Within PBEsol ΔSCF on r²SCAN+rVV10 geometries, a surface Zn atom (bonded to 2 F and O, and to Cl of the adsorbate; 1.2 Å below the adsorbate-free surface's top heavy atom) beside reacted ZrCl4 (split into Cl3F2Zr (with F2 from the slab, on O and Zn) and Cl (on Zn)) on wurtzite ZnO(10-10) face after fluorination to 11.9 F atoms per nm² (coverage 0.75 × 10¹⁴ cm⁻²) (remark: its lab check passed, but had no case like this; the surface is metastable, as it has a lower form; its calibration, in a metal, may not carry over; other products may be lower) is found to have a Zn 2p3/2 binding energy (referenced to the vacuum level of the adsorbate-free surface, calibrated to one measured line) of 1028.39 eV.

Within B2GP-PLYP-D3(BJ)//ωB97X-D3(BJ), the gas-phase dissociative ionization e⁻ + Zr(NMe2)3(O2CH) → Zr(NMe2)3⁺ + O2CH + 2 e⁻ (remark: not checked against measurements) is found to have a 0 K thermochemical threshold energy of 11.00 eV.

the formation of Al(CH3CH(CH2)CH3)* and CH2CHCH2* from Al(CH3CH(CH2)CH3)(CH2CHCH2)* on the NiAl(100) surface terminated by aluminum was studied in optB88-vdW//rev-vdW-DF2 (remark: this method puts whole depositions too far uphill), where its energy change of the surface reaction, each species adsorbed on its own equals -0.82 eV.

Within DFT-r2SCAN, the complex formed by Li substituting for Ga and Li substituting for Ga (Li_Ga–Li_Ga) in monoclinic Ga2O3 (charge 0, on the Ga site with 4 O at 1.84 to 1.87 Å, atom: O with 1 O at 1.50 Å, 2 Ga at 1.96 to 2.14 Å and 1 Li at 2.05 Å, 2.1 Å from the defect) is found to have a ground-state q_Bader(O) of -0.71 e and a shift in the QTAIM atomic charge of O from its value in the defect-free crystal of 0.59 e.

Within DFT-r2SCAN, vacancy-mediated Hf diffusion on the Ge sublattice in rutile GeO2 (space group P4_2/mnm) (path: the lowest for long-range travel along one line, charge -4) (remark: a rival form or path lies close; not checked against measurements) is found to have a volume of migration, defined as +∂Em/∂p of 1.4 Å3, a dE_m/dε for in-plane biaxial strain, (001) plane (ε > 0 in tension) of 89 meV/%, a minimum strain derivative of the migration barrier over orientations, uniaxial stress along [100] (tensile strain positive) of -27 meV/% and a max. dE_m/dε over orientations (uniaxial stress ∥ [100], tensile ε > 0) of 74 meV/%.

Within optB88-vdW//rev-vdW-DF2, MoOBr3/Mo5Si3(110) (Si-terminated) (remark: the same calculation in rev-vdW-DF2 missed its lab check on binding energies) is found to have an adsorption free energy in the harmonic approximation at 200 °C and 10 Pa of -1.95 eV, an adsorption free energy in the harmonic approximation at 300 °C and 10 Pa of -1.63 eV and an adsorption free energy in the harmonic approximation at 400 °C and 10 Pa of -1.31 eV.

Within DFT-HSE06, a C dangling bond (backed by three Si) with added OH near the interface of Al2O3 on 4H-SiC(0001) (interface 2 (Al2O3 on the carbon face, (000-1), of 4H-SiC), 1.1 Å into the 4H-SiC) (remark: one site in one model; one charge is only metastable; a lower structure may be missing; the passivant also bonds to other atoms; the passivant doesn't stay bonded at the defect; the defect moves or rebonds away from this site; its depth differs with its charge; this method missed its lab check) is found to have a Fermi level above the 4H-SiC VBM at which charge states +2 and +1 have equal formation energy of -0.24 eV.

Within TASK on r²SCAN geometries, In2O3 (Ia-3) with Ce on 6.25% of the In sites (1.9×10²¹ cm⁻³) (periodic array of neutral dopants, site beside 6 O, at the undoped r2SCAN lattice, site symmetry 2, no spin-orbit coupling) (remark: not checked against measurements; another form is close in energy, and other methods may prefer it; dopant states pin the Fermi level, so the carrier count is an estimate) is found to have a Ce share of the CB edge of 0.8 % and an energy of the minority-spin conduction band edge relative to the majority-spin edge of 0.008 eV.

oxygen vacancy with incorporated nitrogen near the interface between amorphous SiO2 and the amorphous InGaZnO4 beneath it (depth in a-SiO2 = 5.6 Å, relative to interface 1) was studied in DFT-HSE06 (remark: one site in one model; a lower state of another sort isn't counted; not checked against measurements), where its energy of reaction for passivation, atoms referenced to N2 molecules, Fermi energy at midgap of a-InGaZnO4 (negative = exothermic) equals 4.27 eV and its E_reaction (passivation by NH3, −3/2 H2) at EF = E_midgap of a-InGaZnO4, negative for exothermic equals 5.38 eV.

Within r²SCAN+rVV10, antipolar orthorhombic (Pbca) Hf0.5Zr0.5O2 with Al on 3.12% of the cation sites and P on 3.12% of the cation sites (stress-free, one quasi-random Hf15Zr15AlPO64 cell) is found to have an effective coordination number (ECN) of Al of 5.6, a mean interatomic distance from Al to its bonded neighbors of 1.970 angstrom, an effective coordination number (ECN) of Hf of 6.7, a mean interatomic distance from Hf to its bonded neighbors of 2.128 angstrom, an effective coordination number (ECN) of Zr of 6.7 and a mean interatomic distance from Zr to its bonded neighbors of 2.141 angstrom.

Within r²SCAN+rVV10, the band of the umbrella of CH3 bonded to C (one mode per cell) at the reacting site before the step Et* → CH2=CH2* + H* (earlier: Et is adsorbed alone) on Ru(0001) with no preadsorbed species (computational cell 1.0 nm² in area) (remark: not checked against measurements) is found to have an infrared intensity I⊥ (per cell, field perpendicular to the surface plane) of 0.4 km/mol.

The nearest metal to an H on metal at interstitial H (charge -1) in amorphous Ga-Zn oxide (Ga:Zn = 1:2) was studied in HSE06 on r²SCAN geometries (remark: such values missed their lab check; a learned potential made the glass; some sites include a lasting rearrangement of the glass; most sites probably have a lower form), where its mean abs(C_Q) of ⁷¹Ga for 7 sites with Ga as that atom equals 22.8 MHz, its smallest magnitude of the ⁷¹Ga quadrupole coupling constant C_Q over 7 sites where the metal is Ga equals 7.2 MHz, its largest magnitude of the ⁷¹Ga quadrupole coupling constant C_Q over 7 sites where the metal is Ga equals 33.3 MHz and its site-to-site variation (1σ) in the magnitude of the ⁷¹Ga nuclear quadrupole coupling constant C_Q among 7 gallium sites equals 10.4 MHz.

The reaction W-O + HCl → W-Cl + H-O of one molecule with one W-O bond in WO3 in the amorphous state (at one 1.7 Å bond picked for a low transition state, with the attacked W bonded to 5 O, and the leaving O to 1 W, with the molecule beside it, before it reacts) was studied in r²SCAN+rVV10 (remark: a learned potential made the glass; its cells are open ones, with large voids), where its net atomic charge on the attacked W (Bader) equals 2.98 e, its Bader charge q(O) of the leaving atom equals -0.80 e, its q_Bader(Cl of the molecule) equals -0.25 e and its Bader charge of the transferred hydrogen equals 0.31 e.

Within DFT-r2SCAN, diffusion of the pair of substitutional S and a vacancy on Si sites along the coincidence interface of tetragonal MoSi2(110) with Ta-terminated WC-type TaN(0001) (4:9 lattice match, 0.1° rotation, strains of 2.8% and 2.5% in TaN) (remark: this method missed its lab check; an idealized interface) is found to have a migration barrier Em, [-111] direction of 2.91 eV, an Ea for in-plane migration perpendicular to [-111] of 3.07 eV, a lowest activation energy for migration along the boundary minus that in the bulk of 1.76 eV and a migration barrier in the easiest direction minus the bulk's, plus the segregation energy of -0.34 eV.

diffusion of Co along the fcc Cu Σ5 (310)[001] symmetric tilt GB was studied in RPBE (remark: the same calculation in r2SCAN missed its lab check), where its activation energy for diffusion along [001] (including any defect formation energy) equals 0.69 eV, its activation energy for diffusion along [1-30] (including any defect formation energy) equals 1.09 eV, its change in diffusion activation energy from bulk to boundary (direction of lowest activation energy) equals -1.16 eV and its Qgb − Qv + E_seg (minimum over directions, E_seg < 0 for segregation) equals -1.18 eV.

gaseous InCl3 (name: indium trichloride) was studied in G0W0@ωB97X-D3(BJ)//ωB97X-D3(BJ), where its BE of occupied level 1 (levels counted from the highest, degeneracies grouped) equals 12.1 eV.

Within r²SCAN with HSE06 band edges + a polaron self-interaction correction, Er on Sn's site in ordered inverse spinel Zn2SnO4 (space group P4122) (remark: may be too deep; a charge may not be stable; the host's gap may be too narrow; the carriers probably lie mostly on the host's atoms; this method missed its lab check; 4f levels left out) is found to have a (-/0) level relative to the valence band maximum of 0.94 eV and a (-/0) level's depth below the conduction band minimum of 2.33 eV.

SiHCl2 adsorbed on Co/Si-terminated CoSi(100) precovered with 3.4 CO per nm² (1.17 nm² cell) was studied in optB88-vdW//rev-vdW-DF2 (remark: the same calculation in rev-vdW-DF2 missed its lab check on clean surfaces), where its formation energy taking HCl(g), SiH4(g) and H2(g) as reference states equals -2.96 eV and its E_ads − E_ads(clean surface), positive if weaker equals 0.03 eV.

Within TASK on r²SCAN+rVV10 geometries, (0001)-oriented wurtzite Al0.86Sc0.14N between short-circuited tantalum-terminated TaN(111) electrodes (8-cation-layer film, minority cations ordered in zigzag chains, NaCl-type TaN electrodes strained to the film's lattice, monodomain, sharp interfaces) (remark: the same calculation in r2SCAN+rVV10 missed its lab check; an electrode reconstructed; includes any change in the interface's bonding) is found to have an electron barrier change ΔΦn upon polarization switching (away from the electrode minus toward it) of -0.18 eV.

Within LAK on r²SCAN geometries, 4H-SiC (P63mc) with a substitutional Pb concentration of 1.3×10²¹/cm³ (2.78% of C lattice sites) (neutral dopant in a periodic supercell, hexagonal site with 4 Si neighbors, undoped r2SCAN lattice parameters, 3m site symmetry, without SOC) (remark: not checked against measurements; another form is close in energy, and other methods may prefer it) is found to have a number of delocalized host-band carriers per dopant atom of 0.00.

Within PBE0-D3(BJ)/SMD//B3LYP-D4, silicon–oxygen bond rupture by the combined action of HF and HCl in water for the Si(OSiH3)(CH3)2–OSiH3 cluster representing a low-k organosilicate (3 additional explicit water molecules, 1 M preassociated etchant, associative pathway) (remark: this method missed its lab check) is found to have a reactant-complex free energy at 25 °C, referenced to the free reactants of 26.4 kJ/mol, a ΔG‡(TS1) relative to separated reactants (Si–F formation + 3 H transfers, 25 °C) of 83.5 kJ/mol, a ΔGIM relative to the sum of the isolated reactants (adduct intermediate, T = 25 °C) of 77.9 kJ/mol and a free energy of the product complex with respect to the isolated reactants at 25 °C of 19.7 kJ/mol.

Ru on Al's site in wurtzite AlN (space group P63mc) (charge +2, spin 1/2, about Cs symmetry, nucleus: N with 1 Ru at 1.89 Å and 3 Al at 1.95 to 1.97 Å, 1.89 Å from the atom with the most spin, mean of 2 alike) was studied in DFT-HSE06, where its ¹⁴N isotropic hyperfine coupling constant equals -0.31 MHz, its axial part b of the ¹⁴N hyperfine interaction (A∥ = a_iso + 2b) equals 3.38 MHz, its CQ(¹⁴N) equals 2.41 MHz, its η equals 0.70, its site spin magnetisation (Voronoi-cell integration) equals 0.038 electrons and its site-projected net spin of p character (PAW sphere) equals 0.022 electrons.

Within r²SCAN ΔSCF on r²SCAN+rVV10 geometries, a Cl atom (in ClH2Si; bonded to Si; accepting an H bond from O) of the adsorbed product of the step O-H* + SiH2Cl2 → O-SiH2Cl* + HCl on Ge(100)-2×1 surface saturated with H–Ge–Ge–OH dimers, all oriented the same way within a row (coverage 0.78 × 10¹⁴ cm⁻²) (remark: its lab check passed, but had no case like this; the product may have lower forms) is found to have a Cl 2p3/2 binding energy (referenced to the vacuum level of the adsorbate-free surface, calibrated to one measured line) of 204.59 eV.

Within PW6B95-D3(BJ)//ωB97X-D3(BJ), gaseous CrO(NH2)(OH)Cl2 (remark: spin-contaminated; hybrids probably favor this open-shell state too much) is found to have a ΔE(singlet → triplet) of -1.5 kJ/mol.

an O vacancy near the o-Hf0.5Zr0.5O2(100)/a-Al2O3 interface (4.6 Å from interface 2 on the o-Hf0.5Zr0.5O2 side, site with 1 Hf and 2 Zr neighbours) was studied in DFT-HSE06 (remark: one site in one model; this method missed its lab check), where its isotropic 91Zr hyperfine parameter at the most spin-polarized atom in charge state -1 equals 36.5 MHz.

Sc-W co-doped m-HfO2 (P21/c), 6.25 cat% Sc and 3.12 cat% W (no applied stress, one SQS realization with cell contents Hf29Sc2WO64) was studied in HSE06 on r²SCAN+rVV10 geometries (remark: not checked against measurements), where its energy difference from the polar Pca2_1 phase, E − E(Pca2_1) equals -67.6 meV per formula unit.

SiC (space group F-43m) (under a constant hydrostatic tension of 2 GPa, in tension along [100], other stresses relaxed, stress and strain counted from the hydrostatic state) was studied in DFT-PBEsol, where its true stress at 15% elongation equals 52.1 GPa, its true stress at 17.5% elongation equals 60.1 GPa, its true stress at 20% elongation equals 67.5 GPa, its true stress at 22.5% elongation equals 74.1 GPa, its true stress at 25% elongation equals 79.8 GPa and its true stress at 27.5% elongation equals 84.5 GPa.

A Pd substitutional (Pd_Si) in Si (under the most favourable growth conditions for the dopant, Δμ_Pd = -1.02 eV and Δμ_Si = 0 eV relative to the elemental phases) was studied in r²SCAN with HSE06 band edges (remark: not checked against measurements), where its formation energy (charge +2, Fermi level at VBM) equals 1.73 eV and its formation energy (charge +1, Fermi level at VBM) equals 1.75 eV.

An O atom (bonded to 1 In and 2 Ga; 3.55 Å from the defect) at interstitial H (charge -1; as H on metal; nearest metals Ga at 1.5 Å, Ga at 2.5 Å, Ga at 3.0 Å, Ga at 3.1 Å and Ga at 3.3 Å) in a-In-Ga-O (cation ratio In:Ga = 1:2) was studied in LAK on r²SCAN geometries (remark: such values missed their lab check; a learned potential made the glass; usually not the lowest form at this charge), where its ¹⁷O quadrupole coupling C_Q (eQV_zz/h) equals 5.28 MHz.

Within DFT-r2SCAN, Mg,Mo-codoped polar orthorhombic HfO2 (Pca2₁) with 3.12% Mg and 3.12% Mo on the cation sites (zero stress, single Hf30MgMoO64 SQS, single domain, axis 1 ∥ long axis, axis 3 ∥ P (fluorite reference)) (remark: not checked against measurements) is found to have a piezoelectric charge constant d33 of -1.7 pm/V, a piezoelectric charge constant d31 of -6.7 pm/V, a piezoelectric charge constant d32 of -1.7 pm/V, a piezoelectric charge constant d15 of -4.8 pm/V, a piezoelectric charge constant d24 of 7.0 pm/V and a substrate-clamped piezoelectric response d33,f along c of -3.73 pm/V.

a free-standing (001) film of 2 cation layers cut from polar orthorhombic (Pca21) HfO2 (polar axis c, with 2 H2O taken up on each face per 26 Å² cell) was studied in one-shot HSE06 on r²SCAN+rVV10 orbitals and geometries (remark: not checked against measurements; it may have no barrier to the lower form; sensitive to the arrangement of H; only metastable; the k-mesh can miss a band edge), where its ionization energy (IE) of the surface toward which the polarization points equals 6.13 eV, its ionisation energy at the polarisation's negative face equals 6.52 eV, its χ (P⁺ surface) equals 0.71 eV, its P− surface electron affinity equals 1.10 eV and its calculated electronic band gap (counting any surface states) equals 5.4 eV.

(Be, Ge)-codoped w-GaN with Be on 25% and Ge on 25% of cation sites (no applied stress, one SQS realization with cell contents Ga24Be12Ge12N48) was studied in r²SCAN+rVV10, where its mean BEC of Ga perpendicular to c equals 2.62 e, its average Born effective charge of Ga, ∥ c equals 2.75 e, its mean BEC of Be perpendicular to c equals 1.84 e, its average Born effective charge of Be, ∥ c equals 1.91 e, its mean BEC of Ge perpendicular to c equals 3.07 e and its average Born effective charge of Ge, ∥ c equals 3.30 e.